First-principles data

Within ωB97M-V with measured sublimation enthalpies, the reaction Ru(acac)3(g) + 7/3 BH3(g) → Ru(s) + 7/3 BH2OC(CH3)(CHC(CH3)(O))(g) + 4/3 C2H4(g) + 2/3 CO2(g) + 5/6 H2(g) (acac: acetylacetonate) (remark: this method missed its lab check) is found to have a 298 K reaction enthalpy of -4.57 eV.
An In atom (bonded to 6 O; 3.50 Å from the defect) at an O vacancy holding one H (charge -1; as H on metal; the missing O was bonded to 3 Ga; nearest metals Ga at 2.0 Å, Ga at 2.0 Å, Ga at 2.6 Å, In at 3.2 Å and Ga at 3.3 Å) in indium gallium oxide (amorphous, 1 In per 2 Ga) was studied in DFT-r2SCAN (remark: such values missed their lab check, which had only other elements; a learned potential made the glass; metals trap two of the electrons, and in HSE06 such forms are almost never as stable as charge +1; the sign means little, as η is near 1), where its C_Q(¹¹⁵In) equals -276 MHz and its quadrupolar asymmetry parameter η<sub>Q</sub> equals 1.
the gas-phase dissociation LaCl3(CO)⁻ → LaCl3⁻ + CO was studied in ωB97M-V//ωB97X-D3(BJ) (remark: not checked against measurements), where its dissociation energy D_0 equals 0.86 eV.
Within DD-RSH-CAM, interstitial W in rhombohedral Sb2Te3 (R-3m) is found to have a nearest-neighbour W–Te distance, charge state 0 of 2.48 angstrom.
gaseous Te(CF3) (name: (trifluoromethyl)tellurium) was studied in G0W0@ωB97X-D3(BJ)//ωB97X-D3(BJ) (remark: not checked against measurements), where its E<sub>B</sub> of occupied level 7 (numbered from the HOMO, degenerate levels grouped) equals 17.0 eV, its E<sub>B</sub> of occupied level 8 (numbered from the HOMO, degenerate levels grouped) equals 17.8 eV, its E<sub>B</sub> of occupied level 9 (numbered from the HOMO, degenerate levels grouped) equals 18.3 eV, its E<sub>B</sub> of occupied level 10 (numbered from the HOMO, degenerate levels grouped) equals 20.3 eV, its E<sub>B</sub> of occupied level 11 (numbered from the HOMO, degenerate levels grouped) equals 21.0 eV and its E<sub>B</sub> of occupied level 12 (numbered from the HOMO, degenerate levels grouped) equals 21.4 eV.
A surface Al atom (bonded to 4 O, and to O of the adsorbate; 1.7 Å below the adsorbate-free surface's top heavy atom) beside intact adsorbed Hf(OtBu)4 on amorphous Al<sub>2</sub>O<sub>3</sub> bearing 7.2 OH groups per square nanometer (coverage 0.45 per nm²) was studied in PBEsol ΔSCF on r2SCAN+rVV10 geometries (remark: its lab check passed, but had no case like this; one small patch, and a learned potential made the glass; the surface is metastable, as it has a lower form; partly dissociated, with a bond stretched by over 18%; a bond of the surface opens), where its Al 2p3/2 binding energy shift relative to the substrate peak equals 0.39 eV.
Within r2SCAN ΔSCF, Zn on Al's site next to Zr on Al's site in wurtzite AlN (P63mc) (charge 0, atom: Zr with 4 N at 2.01 to 2.05 Å, part of the defect) (remark: such values missed their lab check, which had only other elements) is found to have a Zr 3d core-level binding energy shift relative to substitutional Zr on the Al site in charge state +1 of -0.67 eV, an initial-state contribution to the Zr 3d core-level shift relative to substitutional Zr on the Al site in charge state +1 of -0.64 eV and a final-state contribution to the Zr 3d core-level shift relative to Zr on the Al site in charge state +1 of -0.03 eV.
Within harmonic transition-state theory on r2SCAN+rVV10//rev-vdW-DF2, MoOCl<sub>4</sub>(a) → MoCl<sub>4</sub>(a) + O(a) on Si-terminated Mo<sub>3</sub>Si(110) predosed to a coverage of 7.4 Cl atoms/nm² (1.35 nm² cell) (remark: the same calculation in rev-vdW-DF2 missed its lab check on clean surfaces' barriers; the layer rearranges into a higher form than its reference, and a lower one may exist; may be too fast, as any rise to the separated fragments isn't counted) is found to have a log10 k<sub>fwd</sub> (s⁻¹) at 200 °C of -2.7, a log10 k<sub>fwd</sub> (s⁻¹) at 300 °C of -0.3 and a log10 k<sub>fwd</sub> (s⁻¹) at 400 °C of 1.4.
wz-Al<sub>0.75</sub>Sc<sub>0.25</sub>N with Si and compensating vacancies on 6.25% and 2.08% of the cation lattice sites, respectively ((0001) film at +2% biaxial strain, one quasi-random Al32Sc12Si3N48 cell, lowest unconstrained path found for polarization reversal in 48 formula units) was studied in r2SCAN+rVV10, where its average volume per cation in the transition-state structure equals 22.62 Å3, its c/a ratio at the saddle point equals 1.485 and its theoretical energy gap (at the transition state) equals 3.11 eV.
One impact of a neutral 50 eV Ar atom on a-SiO<sub>2</sub> surface at a free OH coverage of 1.4 per nm² (incident at 55° from the normal, on a line that passes 1.36 Å from O 3.6 Å below the top and 1.60 Å from O 4.2 Å below the top, slab at 0 K, at the moment of the greatest force on the projectile) was studied in r2SCAN molecular dynamics (remark: one trajectory, not a mean; a learned potential made the glass), where its force felt by the impacting particle equals 37.9 eV/Å, its distance from the impinging particle to its closest oxygen neighbor equals 1.46 angstrom and its depth of the incident particle beneath the highest host atom (negative when above) equals 2.76 angstrom.
Within DFT-r2SCAN, Hf-doped layered hexagonal AlN with charge-compensating cation vacancies (Hf on 6.25%, vacancies on 2.08% of cation sites), layers held flat (clamped to the wurtzite phase's (0001) plane at -1% biaxial strain, one quasi-random Al44Hf3N48 cell) (remark: not checked against measurements) is found to have an a of 3.111 angstrom and a c-axis lattice constant of 4.572 angstrom.
Within DFT-HSE06, wurtzite GaN with P on 8.33% of the anion sites (stress-free, Ga48P4N44 cell) (remark: not checked against measurements) is found to have a thickness-extensional coupling factor squared, k_t² of 1.3 %.
Within G0W0@ωB97X-D3(BJ)//ωB97X-D3(BJ), gaseous Mo(NtBu)2Me2 (name: bis(tert-butylimido)dimethylmolybdenum) (remark: not checked against measurements) is found to have an E<sub>B</sub> of occupied level 1 (numbered from the HOMO, degenerate levels grouped) of 8.5 eV, an E<sub>B</sub> of occupied level 2 (numbered from the HOMO, degenerate levels grouped) of 8.7 eV, an E<sub>B</sub> of occupied level 3 (numbered from the HOMO, degenerate levels grouped) of 9.9 eV, an E<sub>B</sub> of occupied level 4 (numbered from the HOMO, degenerate levels grouped) of 10.3 eV, an E<sub>B</sub> of occupied level 5 (numbered from the HOMO, degenerate levels grouped) of 10.3 eV and an E<sub>B</sub> of occupied level 6 (numbered from the HOMO, degenerate levels grouped) of 11.8 eV.
Within HISS, S on Si's site with added H near the interface of HfO2/SiO2 on Si0.75Ge0.25(001) strained to Si (2.5 Å into the Si0.75Ge0.25 from interface 1, the upper (001) face of Si0.75Ge0.25 against SiO2) (remark: one site in one model; shallow levels aren't counted; includes a wider rearrangement of the stack) is found to have a stable charge state at the VBM of Si<sub>0.75</sub>Ge<sub>0.25</sub> of 1 e and a stable charge state for the Fermi level at the Si<sub>0.75</sub>Ge<sub>0.25</sub> conduction band minimum of -1 e.
gaseous YCl2(NMe2) (name: dichloro(dimethylamido)yttrium) was studied in G0W0@ωB97X-D3(BJ)//ωB97X-D3(BJ) (remark: not checked against measurements), where its E<sub>B</sub> of occupied level 1 (numbered from the HOMO, degenerate levels grouped) equals 8.8 eV, its E<sub>B</sub> of occupied level 2 (numbered from the HOMO, degenerate levels grouped) equals 11.0 eV, its E<sub>B</sub> of occupied level 3 (numbered from the HOMO, degenerate levels grouped) equals 11.3 eV, its E<sub>B</sub> of occupied level 4 (numbered from the HOMO, degenerate levels grouped) equals 11.5 eV, its E<sub>B</sub> of occupied level 5 (numbered from the HOMO, degenerate levels grouped) equals 11.8 eV and its E<sub>B</sub> of occupied level 6 (numbered from the HOMO, degenerate levels grouped) equals 11.8 eV.
Within DFT-PBEsol, an ordered alloy formed by replacing 1 out of every 16 Cu atoms with Pt in copper (Cu) (Fm-3m, cubic) (neutral Cu15Pt cell of symmetry Im-3m, in tension along [110], other stresses relaxed) (remark: not checked against measurements; earlier instabilities weren't tested) is found to have a tensile σ<sub>ideal</sub> (first true-stress peak) of 5.75 GPa and an engineering strain corresponding to the ideal tensile strength of 7.5 %.
Within DFT-r2SCAN, a Ti–B defect pair (Ti<sub>Hf</sub>–B<sub>Si</sub>) in hafnon (hafnium orthosilicate) (in its lowest form at each charge) (remark: the pair may not be bound; the supercell may bias an open shell's anisotropy; not checked against measurements) is found to have a lowest principal value of the elastic dipole tensor for q = -3, E<sub>F</sub> = E<sub>VBM</sub> (positive = expansive) of -0.1 eV, a second-largest principal value of the elastic dipole tensor P<sub>ij</sub> at q = -3 with the Fermi level at the valence band edge (positive sign for expansion) of 0.8 eV and a highest elastic dipole principal value for the defect with charge -3, Fermi level at the top of the valence band (expansion positive) of 5.6 eV.
the product complex of the gas-phase protolysis WOCl3F + HCl → WOCl4 + HF (singlet) was studied in PW6B95-D3(BJ)//ωB97X-D3(BJ) (remark: not checked against measurements), where its relative enthalpy ΔH at 298 K (isolated reactants taken as zero) equals -7.9 kJ mol⁻¹.
An ordered monolayer of the thiol C11H25NS (R-SH → RS* + ½ H2, R = 11-aminoundecyl) on clean aluminum (111) surface (4.15 molecules per nm², 2 per cell) was studied in rev-vdW-DF2 (remark: this kind of calculation missed its lab check), where its ML thickness (top atom of uncoated substrate to top atom of film, leaving out H) equals 13.3 angstrom.
Al(Me-amd)(N(CH<sub>3</sub>)<sub>2</sub>)2 on the mixed Al/Sc termination of Al<sub>3</sub>Sc(111) (Me-amd: N,N'-dimethylacetamidinate) was studied in detailed balance with unit sticking on optB88-vdW//rev-vdW-DF2 (remark: the same calculation in rev-vdW-DF2 missed its lab check on binding energies), where its log₁₀ of the desorption rate coefficient in s⁻¹ at 200 °C equals 1.1.
Within LAK on r2SCAN geometries, an O atom (bonded to 2 Ga and 2 Zn; 3.34 Å from the defect) at an O vacancy with one H 3.8 Å away (charge -1; as H on metal; the missing O was bonded to 3 Ga; the metals nearest to the vacant site are Ga at 1.4 Å, In at 2.1 Å, Zn at 2.4 Å, Ga at 3.3 Å and Ga at 3.4 Å) in amorphous In-Ga-Zn oxide (In:Ga:Zn = 1:3:2) (remark: such values missed their lab check; a learned potential made the glass; metals trap two of the electrons, and in HSE06 such forms are almost never as stable as charge +1) is found to have a ¹⁷O quadrupolar coupling constant C_Q of 3.21 MHz.
Within DFT-HSE06, substitutional Na in c-silicon (with the pure elements as reservoirs) (remark: not checked against measurements) is found to have a defect formation energy at the valence band maximum (q = +2) of 3.69 eV.
Within DFT-r2SCAN, pentatitanium trisilicide (Ti<sub>5</sub>Si<sub>3</sub>) (P6<sub>3</sub>/mcm, hexagonal) (Mn5Si3-type structure, in tension along [0001], other stresses relaxed) (remark: run without spin, though a magnetic state lies lower at the highest stress) is found to have a deformation energy ΔE at 1% strain in tension of 1.3 meV/atom, a deformation energy ΔE at 2.5% strain in tension of 7.7 meV/atom, a deformation energy ΔE at 5% strain in tension of 29.1 meV/atom and a deformation energy ΔE at 7.5% strain in tension of 61.7 meV/atom.
Ga diffusion along the Σ11 (113)[1-10] symmetric tilt grain boundary in fcc Ir was studied in DFT-r2SCAN (remark: this method missed its lab check), where its relative stability of substitutional Ga (energy above the lowest-energy Ga state there) equals 0.00 eV and its energy of the Ga–vacancy pair on the Ir lattice sites above the Ga ground-state configuration there equals 1.19 eV.